Simulation summary

We ran PBE0-D3(BJ)//ωB97X-D3(BJ) on the gas-phase dissociative ionization e⁻ + Zn(OtBu) → Zn⁺ + OtBu + 2 e⁻ (remark: not checked against measurements) and found that its thermodynamic threshold (T = 0 K) is 10.52 eV.
When the gas-phase dissociative ionization e⁻ + GaMe(SH) → GaMe⁺ + SH + 2 e⁻ is calculated with B2GP-PLYP-D3(BJ)//ωB97X-D3(BJ) (remark: not checked against measurements), the thermodynamic threshold (T = 0 K) is 9.81 eV.
We ran PBE0-D3(BJ)//ωB97X-D3(BJ) on the gas-phase dissociative electron attachment e⁻ + Ru(cod)(CO)3 → Ru(cod)(CO)2⁻ + CO (cod: 1,5-cyclooctadiene) (remark: not checked against measurements) and found that its thermodynamic threshold (T = 0 K) is 0.37 eV.
When the gas-phase dissociative electron attachment e⁻ + Ir(thd)(CO) → Ir(CO)⁻ + thd (thd: 2,2,6,6-tetramethyl-3,5-heptanedionato) is calculated with r²SCAN-D4//ωB97X-D3(BJ) (remark: not checked against measurements), the thermodynamic threshold (T = 0 K) is 2.56 eV.
We ran ωB97M-V//ωB97X-D3(BJ) on dissociative electron ionisation of an isolated WF₃ molecule into WF₂⁺, atomic fluorine and 2 outgoing electrons (remark: not checked against measurements; a ground state's spin is unsure) and found that its thermodynamic threshold (T = 0 K) is 13.86 eV.
We ran B2GP-PLYP-D3(BJ)//ωB97X-D3(BJ) on the gas-phase dissociative electron attachment e⁻ + GaMe(OMe) → Ga(OMe) + CH3⁻ (remark: not checked against measurements) and found that its thermodynamic threshold (T = 0 K) is 0.91 eV.
When the gas-phase dissociative electron attachment e⁻ + Ni(EtCp)H → NiH + EtCp⁻ is calculated with r²SCAN-D4//ωB97X-D3(BJ) (remark: not checked against measurements), the thermodynamic threshold (T = 0 K) is 1.47 eV.
When the gas-phase dissociative ionization e⁻ + InH(OMe) → InH⁺ + OCH3 + 2 e⁻ is calculated with CCSD(T)//ωB97X-D3(BJ) (remark: not checked against measurements), the thermodynamic threshold (T = 0 K) is 9.86 eV.
When the gas-phase dissociative ionization e⁻ + Ga(allyl)Me2 → GaMe2 + allyl⁺ + 2 e⁻ is calculated with CCSD(T)//ωB97X-D3(BJ) (remark: not checked against measurements), the thermodynamic threshold (T = 0 K) is 10.74 eV.
When the gas-phase dissociative ionization e⁻ + ZnEtI → ZnI + C2H5⁺ + 2 e⁻ is calculated with B2GP-PLYP-D3(BJ)//ωB97X-D3(BJ) (remark: not checked against measurements), the thermodynamic threshold (T = 0 K) is 10.84 eV.
When the gas-phase dissociative ionization e⁻ + Ru(allyl)(CO)2 → Ru(CO)2 + allyl⁺ + 2 e⁻ is calculated with B2GP-PLYP-D3(BJ)//ωB97X-D3(BJ) (remark: not checked against measurements), the thermodynamic threshold (T = 0 K) is 11.07 eV.
We ran PBE0-D3(BJ)//ωB97X-D3(BJ) on the gas-phase electron-impact dissociative ionization e + GeH₃(OH) → GeH₃⁺ + OH + 2e (remark: not checked against measurements) and found that its thermodynamic threshold (T = 0 K) is 12.10 eV.
When the gas-phase dissociative electron attachment e⁻ + SnH3Ph → SnH3 + Ph⁻ is calculated with r²SCAN-D4//ωB97X-D3(BJ) (remark: not checked against measurements), the thermodynamic threshold (T = 0 K) is 2.15 eV.
When the gas-phase dissociative ionization e⁻ + CH3F → CH3⁺ + F + 2 e⁻ is calculated with r²SCAN-D4//ωB97X-D3(BJ), the thermodynamic threshold (T = 0 K) is 14.67 eV.
We ran B2GP-PLYP-D3(BJ)//ωB97X-D3(BJ) on the gas-phase dissociative ionization e⁻ + Hf(NMe2) → Hf + NMe2⁺ + 2 e⁻ (remark: not checked against measurements; an atom's spin-orbit lowering may be too small; a ground state's spin is unsure; the ion is taken intact, though it has a lower isomer) and found that its thermodynamic threshold (T = 0 K) is 12.84 eV.
We ran ωB97M-V//ωB97X-D3(BJ) on the gas-phase dissociative ionization e⁻ + SiMeI2 → SiMeI⁺ + I + 2 e⁻ (remark: not checked against measurements) and found that its thermodynamic threshold (T = 0 K) is 10.06 eV.